With r2SCAN, we obtain for As substituting for Ge in an amorphous Ti₀.₅₀(Si,Ge)0.50 contact film on Si₀.₅Ge₀.₅ (sample 6, site 6, 5 Ti and 2 Si neighbors) a ΔV (doped − undoped) of 0.364 Å3, a residual energy after dopant removal of 0.0013 eV and an unrecovered volume change after removing the dopant (magnitude) of 0.12 Å3.